According to r²SCAN+rVV10, KBaTaS4 [P21/m] has an average K Bader charge of 0.85 e, an average Ba Bader charge of 1.50 e, an average Ta Bader charge of 2.03 e and an average S Bader charge of -1.10 e.
At the r2SCAN meta-GGA level, V2NiSi2 [C2/m] shows an average V Bader charge of 1.01 e, an average Ni Bader charge of -1.05 e and an average Si Bader charge of -0.49 e.
At the r2SCAN meta-GGA level, SnSi2S6 [C2/c] shows an average Sn Bader charge of 1.61 e, an average Si Bader charge of 2.68 e and an average S Bader charge of -1.16 e.
According to r2SCAN meta-GGA, Y4PdC2 [Cmcm] has an average Y Bader charge of 1.62 e, an average Pd Bader charge of -1.91 e and an average C Bader charge of -2.29 e.
At the r²SCAN+rVV10 level, CdZnMnTe3 [Imm2] shows an average Cd Bader charge of 0.60 e, an average Zn Bader charge of 0.61 e, an average Mn Bader charge of 0.96 e and an average Te Bader charge of -0.72 e.
According to r²SCAN+rVV10, Cs2BaTa6O3Br15 [P-31c] has an average Cs Bader charge of 0.86 e, an average Ba Bader charge of 1.65 e, an average Ta Bader charge of 1.57 e, an average O Bader charge of -1.19 e and an average Br Bader charge of -0.61 e.
At the r2SCAN meta-GGA level, MgRh [C2/m] shows an average Mg Bader charge of 1.56 e and an average Rh Bader charge of -1.56 e.
According to r2SCAN meta-GGA, RuZn2Si [P63/mmc] has an average Ru Bader charge of -1.53 e, an average Zn Bader charge of 0.31 e and an average Si Bader charge of 0.90 e.
According to r²SCAN+rVV10, AlTa3Te6 [Pnma] has an average Al Bader charge of 1.23 e, an average Ta Bader charge of 1.07 e and an average Te Bader charge of -0.74 e.
At the r2SCAN meta-GGA level, Rb2Rh(NO3)5·H2O [P-1] shows an average Rb Bader charge of 0.93 e, an average Rh Bader charge of 1.49 e, an average N Bader charge of 0.90 e, an average H Bader charge of 0.65 e and an average O Bader charge of -0.57 e.
At the r2SCAN meta-GGA level, Sc6CuZn3 [P21/m] shows an average Sc Bader charge of 1.31 e, an average Cu Bader charge of -2.46 e and an average Zn Bader charge of -1.81 e.
At the r²SCAN+U+rVV10 level, TlFe2SnCl8 [P1] shows an average Tl Bader charge of 0.81 e, an average Fe Bader charge of 1.47 e, an average Sn Bader charge of 1.34 e and an average Cl Bader charge of -0.63 e.
At the r²SCAN+rVV10 level, Ba2LaSnS5 [Cmc21] shows an average Ba Bader charge of 1.50 e, an average La Bader charge of 1.90 e, an average Sn Bader charge of 1.25 e and an average S Bader charge of -1.23 e.
At the r2SCAN meta-GGA level, MgZrAu2 [Fm-3m] shows an average Mg Bader charge of 1.60 e, an average Zr Bader charge of 1.73 e and an average Au Bader charge of -1.67 e.
According to r2SCAN meta-GGA, Zr3Rh4Cu [Pmmm] has an average Zr Bader charge of 1.67 e, an average Rh Bader charge of -1.22 e and an average Cu Bader charge of -0.13 e.
At the r2SCAN meta-GGA level, Zr3Co2Ga3 [Cmcm] shows an average Zr Bader charge of 1.48 e, an average Co Bader charge of -0.99 e and an average Ga Bader charge of -0.83 e.
At the r2SCAN meta-GGA level, MgNi14Cu [Amm2] shows an average Mg Bader charge of 1.59 e, an average Ni Bader charge of -0.10 e and an average Cu Bader charge of -0.21 e.
According to r²SCAN+rVV10, Rb5CuP2 [R-3m] has an average Rb Bader charge of 0.70 e, an average Cu Bader charge of -0.20 e and an average P Bader charge of -1.64 e.
According to r2SCAN meta-GGA, La3NiIn [C2/m] has an average La Bader charge of 0.96 e, an average Ni Bader charge of -1.44 e and an average In Bader charge of -1.45 e.
At the r2SCAN meta-GGA level, LaZn3Ga [I4mm] shows an average La Bader charge of 1.49 e, an average Zn Bader charge of -0.30 e and an average Ga Bader charge of -0.59 e.
At the r2SCAN meta-GGA level, Sr2EuMoO6 [P21/c] shows an average Sr Bader charge of 1.62 e, an average Eu Bader charge of 1.81 e, an average Mo Bader charge of 2.75 e and an average O Bader charge of -1.30 e.
At the r2SCAN meta-GGA level, CoNi3Ge4 [Pm] shows an average Co Bader charge of -0.14 e, an average Ni Bader charge of -0.16 e and an average Ge Bader charge of 0.16 e.
At the r2SCAN meta-GGA level, Na6CrP4 [P63mc] shows an average Na Bader charge of 0.82 e, an average Cr Bader charge of 0.91 e and an average P Bader charge of -1.46 e.
According to r²SCAN+rVV10, Bi3Te2Se [P-3m1] has an average Bi Bader charge of 0.60 e, an average Te Bader charge of -0.57 e and an average Se Bader charge of -0.65 e.
At the r²SCAN+rVV10 level, C14H13AuClN3 [P-1] shows an average N Bader charge of -1.33 e, an average H Bader charge of 0.08 e, an average Au Bader charge of 0.22 e, an average C Bader charge of 0.24 e and an average Cl Bader charge of -0.57 e.
At the r2SCAN meta-GGA level, TiPtIn2 [Cmcm] shows an average Ti Bader charge of 1.30 e, an average Pt Bader charge of -1.58 e and an average In Bader charge of 0.14 e.
According to r2SCAN meta-GGA, Y8Si3SeS4 [R-3m] has an average Y Bader charge of 1.76 e, an average Si Bader charge of -2.10 e, an average Se Bader charge of -1.52 e and an average S Bader charge of -1.57 e.
At the r2SCAN meta-GGA level, Ta4Ir5In [Pmmm] shows an average Ta Bader charge of 1.37 e, an average Ir Bader charge of -1.23 e and an average In Bader charge of 0.68 e.
According to r²SCAN+rVV10, LaAgTe2 [P21/c] has an average Ag Bader charge of 0.15 e, an average La Bader charge of 1.74 e and an average Te Bader charge of -0.94 e.
At the r²SCAN+U level, Cu3Ga2(SeO3)6 [P21/c] shows an average Cu Bader charge of 1.28 e, an average Ga Bader charge of 2.06 e, an average Se Bader charge of 2.11 e and an average O Bader charge of -1.14 e.
According to r2SCAN meta-GGA, Ba2ScAlO5 [Cm] has an average Ba Bader charge of 1.55 e, an average Sc Bader charge of 2.04 e, an average Al Bader charge of 2.55 e and an average O Bader charge of -1.54 e.
According to r2SCAN meta-GGA, Ti2Zn2Ga [Cmmm] has an average Ti Bader charge of 0.93 e, an average Zn Bader charge of -0.44 e and an average Ga Bader charge of -0.99 e.